Calculated properties

| Compound | Space group | System | Theory | Remark | Result |
|---|---|---|---|---|---|
| Sc2HfS4 | No. 65 | neutral H interstitial (H_i), 28-atom supercell | v2-sregTM | - | D(E) averaged from about 0.4 eV below to about 0.4 eV above EF 0.392 states/eV per atom |
| Sr4Ga12Al15Si | Imm2 | - | r2SCAN+SOC | - | D(E) averaged from about 0.4 eV below to about 0.4 eV above EF 0.247 states/eV per atom |
| In8N5P3 | No. 6 | neutral In vacancy (VIn) (site 2 of 8), 32-atom supercell | DFT (PBEsol) | doubtful: a label or description may not fit the structure that was computed | D(E) averaged from about 0.4 eV below to about 0.4 eV above EF 0.159 states/eV per atom |
| SrZn11 | No. 141 | Hg substituting for Zn (HgZn) (site 1 of 3), sublattice concentration 1/22 | r2SCAN meta-GGA | - | D(E) averaged from about 0.4 eV below to about 0.4 eV above EF 0.184 states/eV per atom |
| MnCoNi2 | P4/mmm | Fe substituting for Co, 25% Fe | DFT-LDA | - | D(E) averaged from about 0.4 eV below to about 0.4 eV above EF 1.418 states/eV per atom; spin polarisation in the vicinity of the Fermi level 15.84 %; total magnetization of the cell 18.96 μ_B; highest spin magnetic moment among all atomic sites 2.383 μ_B |
| Ba3Mg3Au6ZnCd2 | C2 | - | r2SCAN meta-GGA | - | D(E) averaged from about 0.4 eV below to about 0.4 eV above EF 0.459 states/eV per atom; mixing enthalpy with respect to C2 BaMgAu2Zn and C2 BaMgAu2Cd 7.277 meV/atom |
| GaAl2N2As | No. 1 | - | TM | - | D(E) averaged from about 0.4 eV below to about 0.4 eV above EF 0.057 states/eV per atom |
| InAlPSb | No. 156 | neutral Sb antisite on the P site (SbP), 36-atom supercell | HSE06 hybrid DFT | - | D(E) averaged from about 0.4 eV below to about 0.4 eV above EF 0.029 states/eV per atom |
| YIrBi | P31m | - | r2SCAN-L | - | D(E) averaged from about 0.4 eV below to about 0.4 eV above EF 0.488 states/eV per atom |
| VPt8 | I4/mmm | Ge substituting for Pt (next to 10 Pt and 2 V), 1 in 24 | DFT (PBEsol) | - | D(E) averaged from about 0.4 eV below to about 0.4 eV above EF 0.943 states/eV per atom |
| BaPdP | P213 | neutral Ba vacancy, 24-atom cell | DFT (PBEsol) | - | D(E) averaged from about 0.4 eV below to about 0.4 eV above EF 0.432 states/eV per atom |
| Ir5Rh3 | No. 65 | Ag substituting for Rh (AgRh) (next to 10 Ir and 2 Rh), sublattice concentration 1/12 | DFT-LDA | - | D(E) averaged from about 0.4 eV below to about 0.4 eV above EF 1.123 states/eV per atom |
| DyNi2P2 | No. 139 | - | HSE06 hybrid DFT | - | D(E) averaged from about 0.4 eV below to about 0.4 eV above EF 0.238 states/eV per atom; spin polarisation in the vicinity of the Fermi level 1.31 %; highest spin magnetic moment among all atomic sites 5.032 μ_B |
| Zr3CuAl3Ge2 | No. 189 | neutral Al antisite on the Ge site (AlGe), 27-atom supercell | r2SCAN+SOC | - | D(E) averaged from about 0.4 eV below to about 0.4 eV above EF 0.348 states/eV per atom |
| half-Heusler YbPtSb | - | neutral Yb self-interstitial (Yb_i), 24-atom supercell | HSE12 | - | D(E) averaged from about 0.4 eV below to about 0.4 eV above EF 0.573 states/eV per atom |
| W5AlN6 | No. 156 | neutral W antisite on the Al site (WAl), 48-atom supercell | HISS | - | D(E) averaged from about 0.4 eV below to about 0.4 eV above EF 0.397 states/eV per atom |
| Sc8As3Te4S | R-3m | neutral As-on-Sc antisite (next to 2 As, 1 S and 3 Te), 32-atom cell | r2SCAN meta-GGA | - | D(E) averaged from about 0.4 eV below to about 0.4 eV above EF 0.428 states/eV per atom |
| LaRhNiP2 | No. 67 | - | HSE06 hybrid DFT | - | D(E) averaged from about 0.4 eV below to about 0.4 eV above EF 0.315 states/eV per atom |
| paramelaconite (Cu4O3) | - | Cd substituting for Cu (CdCu) (4-fold site), sublattice concentration 1/16 | r2SCAN meta-GGA | - | D(E) averaged from about 0.4 eV below to about 0.4 eV above EF 0.138 states/eV per atom; spin polarisation in the vicinity of the Fermi level -7.86 %; total magnetization of the cell 6.915 μ_B; highest spin magnetic moment among all atomic sites 0.628 μ_B |
| Ba2Cu4SnSb3 | No. 115 | neutral Sb vacancy (VSb) (5-fold site), 30-atom supercell | r2SCAN+SOC | - | D(E) averaged from about 0.4 eV below to about 0.4 eV above EF 0.351 states/eV per atom |
| Ta2Nb2MoSe10 | No. 8 | - | rVV10 | - | D(E) averaged from about 0.4 eV below to about 0.4 eV above EF 0.602 states/eV per atom |
| BaRuRhP2 | No. 119 | neutral P vacancy (VP), 25-atom supercell | r2SCAN meta-GGA | - | D(E) averaged from about 0.4 eV below to about 0.4 eV above EF 0.335 states/eV per atom |
| Ta2WMoSe8 | P-6m2 | P substituting for Se (site 2 of 4), 1 in 32 | rVV10 | - | D(E) averaged from about 0.4 eV below to about 0.4 eV above EF 0.463 states/eV per atom |
| Ru5Ir6Co | No. 71 | - | DFT (PBEsol) | - | D(E) averaged from about 0.4 eV below to about 0.4 eV above EF 1.001 states/eV per atom; spin polarisation in the vicinity of the Fermi level -1.94 %; highest spin magnetic moment among all atomic sites 0.731 μ_B |
| Sr2Pt2GaAl | No. 15 | neutral Al self-interstitial (Al_i), 24-atom supercell | BEEF-vdW | - | D(E) averaged from about 0.4 eV below to about 0.4 eV above EF 0.549 states/eV per atom |
| Sr5Pt2Sn | No. 69 | Ag substituting for Pt (AgPt), sublattice concentration 1/8 | DFT (PBEsol) | - | D(E) averaged from about 0.4 eV below to about 0.4 eV above EF 0.591 states/eV per atom |
| Ti2IrAl3 | P63/mmc | - | HSE06 hybrid DFT | - | D(E) averaged from about 0.4 eV below to about 0.4 eV above EF 0.403 states/eV per atom; spin polarisation in the vicinity of the Fermi level 25.06 %; highest spin magnetic moment among all atomic sites 1.093 μ_B |
| Ti3InN2 | No. 194 | - | DFT-LDA | - | D(E) averaged from about 0.4 eV below to about 0.4 eV above EF 0.530 states/eV per atom |
| Hf2ZrAl | No. 123 | neutral Hf antisite on the Zr site (HfZr), 32-atom supercell | DFT-LDA | - | D(E) averaged from about 0.4 eV below to about 0.4 eV above EF 0.814 states/eV per atom |
| ZrFeGa5 | No. 123 | - | HSEsol | - | D(E) averaged from about 0.4 eV below to about 0.4 eV above EF 0.284 states/eV per atom |
| Ta2ReS5Se | No. 8 | neutral S self-interstitial (S_i), 36-atom supercell | optB88-vdW | - | D(E) averaged from about 0.4 eV below to about 0.4 eV above EF 0.292 states/eV per atom |
| LiIrBi2O6 | No. 146 | Pb substituting for Bi (PbBi) (site 1 of 2), sublattice concentration 1/8 | r2SCAN meta-GGA | - | D(E) averaged from about 0.4 eV below to about 0.4 eV above EF 0.424 states/eV per atom |